Simulation summary

1. Ag$_{2}$SrCaCl$_{6}$ (R$\bar{3}$, No. 148), temperature: 300: PET-OMAD, anharmonic (SCPH) (on a structure that the potential relaxed and DFT didn't) static ω$_{min}$ in the supercell (SCPH, ML potential, T = 300 K) 18 cm⁻¹, static frequency of the softest cell-doubling mode at 300 K (SCPH, machine-learned potential) 21 cm⁻¹, σ^A(300 K) from SCPH using an ML potential 0.45, MLIP-based SCPH lattice vibrational free energy at 300 K -53.0 meV per atom, SCPH stabilisation temperature with a machine-learned force field 0.0 K
2. NaCd$_{4}$P$_{3}$ (R$\bar{3}$m, No. 166), temperature: 300: PET-OMAD, anharmonic (SCPH) (on a structure that the potential relaxed and DFT didn't) static ω$_{min}$ in the supercell (SCPH, ML potential, T = 300 K) -15 cm⁻¹, static frequency of the softest cell-doubling mode at 300 K (SCPH, machine-learned potential) 12 cm⁻¹, static ω(Γ) of the lowest optical mode, if IR-active, at T = 300 K (SCPH, MLIP) 40 cm⁻¹, σ^A(300 K) from SCPH using an ML potential 0.37, SCPH stabilisation temperature with a machine-learned force field 1230 K
3. TiRh$_{6}$SiB$_{3}$ (P$\bar{6}$m2, No. 187), temperature: 300: PET-OMAD, anharmonic (SCPH), on a structure that the potential relaxed and DFT didn't static ω$_{min}$ in the supercell (SCPH, ML potential, T = 300 K) 34 cm⁻¹, static frequency of the softest cell-doubling mode at 300 K (SCPH, machine-learned potential) 34 cm⁻¹, σ^A(300 K) from SCPH using an ML potential 0.24, MLIP-based SCPH lattice vibrational free energy at 300 K 8.8 meV per atom, SCPH stabilisation temperature with a machine-learned force field 0.0 K
4. Na$_{3}$AgSe$_{2}$ (P$\bar{4}$m2, No. 115), temperature: 300: PET-MAD, anharmonic (SCPH), on a structure that the potential relaxed and DFT didn't static ω$_{min}$ in the supercell (SCPH, ML potential, T = 300 K) 31 cm⁻¹, static frequency of the softest cell-doubling mode at 300 K (SCPH, machine-learned potential) 31 cm⁻¹, static ω(Γ) of the lowest optical mode, if IR-active, at T = 300 K (SCPH, MLIP) 52 cm⁻¹, σ^A(300 K) from SCPH using an ML potential 0.37, MLIP-based SCPH lattice vibrational free energy at 300 K -43.1 meV per atom, SCPH stabilisation temperature with a machine-learned force field 0.0 K
5. KCd$_{4}$P$_{3}$ (R$\bar{3}$m, No. 166), temperature: 300: PET-OMAD, anharmonic (SCPH) (on a structure that the potential relaxed and DFT didn't) static ω$_{min}$ in the supercell (SCPH, ML potential, T = 300 K) -6 cm⁻¹, static frequency of the softest cell-doubling mode at 300 K (SCPH, machine-learned potential) 23 cm⁻¹, static ω(Γ) of the lowest optical mode, if IR-active, at T = 300 K (SCPH, MLIP) 39 cm⁻¹, σ^A(300 K) from SCPH using an ML potential 0.34, MLIP-based SCPH lattice vibrational free energy at 300 K -44.4 meV per atom, SCPH stabilisation temperature with a machine-learned force field 400 K
6. AgGeI$_{3}$ (P6$_{3}$22, No. 182), temperature: 300: PET-OMAD, anharmonic (SCPH) (on a structure that the potential relaxed and DFT didn't) static ω$_{min}$ in the supercell (SCPH, ML potential, T = 300 K) 12 cm⁻¹, static frequency of the softest cell-doubling mode at 300 K (SCPH, machine-learned potential) 16 cm⁻¹, σ^A(300 K) from SCPH using an ML potential 0.53, MLIP-based SCPH lattice vibrational free energy at 300 K -94.1 meV per atom, SCPH stabilisation temperature with a machine-learned force field 70 K
7. RbSeO$_{2}$F (Pc, No. 7), temperature: 300: PET-OMAD, anharmonic (SCPH) (on a structure that the potential relaxed and DFT didn't) static ω$_{min}$ in the supercell (SCPH, ML potential, T = 300 K) -24 cm⁻¹, static frequency of the softest cell-doubling mode at 300 K (SCPH, machine-learned potential) -24 cm⁻¹, static ω(Γ) of the lowest optical mode, if IR-active, at T = 300 K (SCPH, MLIP) 40 cm⁻¹, σ^A(300 K) from SCPH using an ML potential 0.38
8. BaSn4Te5 (I4/mmm), temperature: 300: PET-OMAD, anharmonic (SCPH) (on a structure that the potential relaxed and DFT didn't) static ω$_{min}$ in the supercell (SCPH, ML potential, T = 300 K) 5 cm⁻¹, static frequency of the softest cell-doubling mode at 300 K (SCPH, machine-learned potential) 9 cm⁻¹, static ω(Γ) of the lowest optical mode, if IR-active, at T = 300 K (SCPH, MLIP) 8 cm⁻¹, σ^A(300 K) from SCPH using an ML potential 0.45, MLIP-based SCPH lattice vibrational free energy at 300 K -90.1 meV per atom, SCPH stabilisation temperature with a machine-learned force field 250 K